Simulation summary

r2SCAN molecular dynamics gives the N PKA in aluminum nitride (AlN) in P63mc (WZ, 4 bonds to Al, 192-atom cell, 0 K, knock-on ≈3° off [11-20], 38° from head-on with a bonded atom, impact parameter b = 0.2 Å to N 3.1 Å ahead, E_PKA = 20.6 eV, single run) a PE at 292.53 fs, referenced to the perfect lattice of 13.01 eV.
PBEsol on r2SCAN geometries gives the Si PKA in silicon (Si) in Fd-3m (individual trajectory, 144-atom cell, T = 0 K, struck atom bound to 4 Si atoms and given 11.9 eV of kinetic energy, directed about 3° from [-2-1-1] and 59° from the direction of a bonding partner, Si atom 4.4 Å forward along the recoil axis at a lateral offset of 0.8 Å) (remark: not checked against measurements) a trajectory maximum of E_pot − E_pot(perfect crystal) of 9.07 eV.
r2SCAN molecular dynamics predicts that the O PKA in hafnia (HfO2) (monoclinic baddeleyite structure, axes a < b < c, β = 99°, bonded to 3 Hf, 192-atom cell at 0 K, kicked about 3° off the line of one of its bonds, towards that neighbour, 3° from pointing at a bonded neighbour, 68° from the c axis, on a line that passes 0.1 Å from the Hf atom 2.0 Å ahead, one trajectory after a recoil of 35.7 eV) (remark: the pseudopotentials are a few % off in the closest collision) has a PE at 2.71 fs, referenced to the perfect lattice of 6.80 eV, a PE at 3.82 fs, referenced to the perfect lattice of 17.59 eV, a PE at 5.66 fs, referenced to the perfect lattice of 32.87 eV, a PE at 8.57 fs, referenced to the perfect lattice of 5.95 eV, a PE at 12.55 fs, referenced to the perfect lattice of 1.60 eV and a PE at 18.55 fs, referenced to the perfect lattice of 13.49 eV.
r2SCAN molecular dynamics gives the Si PKA in silicon carbide (SiC) in P63mc (4H, [-0.2 -0.8 1 0.35] PKA from one of the symmetry-inequivalent sites, CN = 4 (C), 192-atom box, 0 K, E_PKA = 67.5 eV, 54° off a NN direction, impact parameter b = 0.7 Å for Si at 4.3 Å downrange, single run) a PE at 3.67 fs, referenced to the perfect lattice of 6.10 eV, a PE at 5.28 fs, referenced to the perfect lattice of 9.14 eV, a PE at 7.5 fs, referenced to the perfect lattice of 11.35 eV, a PE at 10.97 fs, referenced to the perfect lattice of 16.15 eV, a PE at 16.72 fs, referenced to the perfect lattice of 32.18 eV and a PE at 24.44 fs, referenced to the perfect lattice of 27.11 eV.
HSE06 on r2SCAN geometries gives a recoiling Ge atom in SiGe in F-43m (bonded to 4 Si, 144-atom cell at 0 K, kicked along [0.32 -0.48 1], 26° from pointing at a bonded neighbour, on a line that passes 1.1 Å from the Si atom 2.2 Å ahead, one trajectory after a recoil of 17.2 eV) (remark: not checked against measurements) a trajectory maximum of E_pot − E_pot(perfect crystal) of 15.46 eV.
HSE06 on r2SCAN geometries gives the N PKA in silicon nitride (Si3N4) (β phase of Si3N4, site off the 3-fold axes coordinated by 3 Si, 182 atoms, T = 0 K, one 29.7 eV recoil event along [-0.5 1 -0.5 -0.02] at 62° to a bond vector from the site, aimed 0.0 Å wide of the N atom 4.8 Å ahead) (remark: not checked against measurements) a trajectory maximum of E_pot − E_pot(perfect crystal) of 25.01 eV.
PBEsol on r2SCAN geometries predicts that the Ge PKA in germanium (Ge) in Fd-3m (individual trajectory, 144-atom cell, T = 0 K, struck atom bound to 4 Ge atoms and given 17.2 eV of kinetic energy, directed about 3° from [100] and 52° from the direction of a bonding partner, Ge atom 1.5 Å forward along the recoil axis at a lateral offset of 1.9 Å) (remark: not checked against measurements) has a trajectory maximum of E_pot − E_pot(perfect crystal) of 12.34 eV.
r2SCAN molecular dynamics gives the As PKA in gallium(III) arsenide (GaAs) in F-43m (E_PKA = 17.2 eV, one run, T = 0 K, 144 atoms, CN = 4 (Ga), initial velocity along [0.32 -0.48 1], 26° off the PKA→bonded neighbor vector, impact parameter b = 1.1 Å to Ga 2.2 Å ahead) a PE at 677.38 fs, referenced to the perfect lattice of 10.55 eV and a PE at 1012.48 fs, referenced to the perfect lattice of 8.54 eV.
RPBE on r2SCAN geometries predicts that a recoiling O atom in MgO in Fm-3m (bonded to 6 Mg, 184-atom cell at 0 K, kicked about 3° off [100], 3° from pointing at a bonded neighbour, on a line that passes 0.1 Å from the Mg atom 2.1 Å ahead, one trajectory after a recoil of 106 eV) (remark: not checked against measurements) has a trajectory maximum of E_pot − E_pot(perfect crystal) of 65.62 eV.
PBEsol on r2SCAN geometries gives the S PKA in tungsten disulphide (WS2) (2H polytype, bonded to 3 W, 150-atom cell at 0 K, at r2SCAN+rVV10's lattice, kicked about 3° off the line of one of its bonds, towards that neighbour, 3° from pointing at a bonded neighbour, 47° from the c axis, on a line that passes 0.1 Å from the W atom 2.4 Å ahead, one trajectory after a recoil of 17.2 eV) (remark: not checked against measurements) a trajectory maximum of E_pot − E_pot(perfect crystal) of 14.76 eV.
r2SCAN molecular dynamics predicts that a recoiling O atom in Al2O3 (corundum structure, bonded to 4 Al, 190-atom cell at 0 K, kicked about 3° off [0001], 49° from pointing at a bonded neighbour, on a line that passes 0.3 Å from the O atom 4.3 Å ahead, one trajectory after a recoil of 35.7 eV) has a PE at 28.11 fs, referenced to the perfect lattice of 22.38 eV, a PE at 41.17 fs, referenced to the perfect lattice of 25.81 eV, a PE at 63.27 fs, referenced to the perfect lattice of 24.27 eV, a PE at 94.27 fs, referenced to the perfect lattice of 22.37 eV, a PE at 141.71 fs, referenced to the perfect lattice of 20.79 eV and a PE at 209.09 fs, referenced to the perfect lattice of 19.27 eV.
r2SCAN molecular dynamics predicts that the O PKA in disilicon dinitride oxide (Si2N2O) (sinoite-type, a > b > c, coordinated by 2 Si, 200-atom cell, T = 0 K, initial velocity along [0.34 -0.12 -1], 70° from a bond vector toward a neighbor, aimed to miss the N atom 3.4 Å ahead by 0.9 Å, one run at a recoil energy of 10.9 eV) has a PE at 2.94 fs, referenced to the perfect lattice of 0.87 eV, a PE at 3.92 fs, referenced to the perfect lattice of 1.36 eV, a PE at 5.91 fs, referenced to the perfect lattice of 2.32 eV, a PE at 9.06 fs, referenced to the perfect lattice of 3.81 eV, a PE at 12.5 fs, referenced to the perfect lattice of 5.42 eV and a PE at 19.35 fs, referenced to the perfect lattice of 7.65 eV.
PBEsol on r2SCAN geometries gives a recoiling C atom in C in Fd-3m (bonded to 4 C, 184-atom cell at 0 K, kicked along [0.69 1 -0.38], 54° from pointing at a bonded neighbour, on a line that passes 0.8 Å from the C atom 4.3 Å ahead, one trajectory after a recoil of 46.9 eV) (remark: not checked against measurements) a trajectory maximum of E_pot − E_pot(perfect crystal) of 36.07 eV.
r2SCAN molecular dynamics gives the Si PKA in silicon dioxide (SiO2) (α-quartz lattice, CN = 4 (O), N_atoms = 180, T = 0 K, angle of recoil to one of the atom's bond axes (toward that neighbor) ≈ 3°, to an outward bond vector = 3°, to the c axis = 109°, impact parameter b = 0.1 Å for O at 1.6 Å along the recoil direction, E_PKA = 29.7 eV, single run) a PE at 36.74 fs, referenced to the perfect lattice of 19.51 eV, a PE at 56.72 fs, referenced to the perfect lattice of 21.27 eV, a PE at 81.52 fs, referenced to the perfect lattice of 18.63 eV, a PE at 122.46 fs, referenced to the perfect lattice of 17.58 eV, a PE at 185.75 fs, referenced to the perfect lattice of 16.72 eV and a PE at 276.43 fs, referenced to the perfect lattice of 15.01 eV.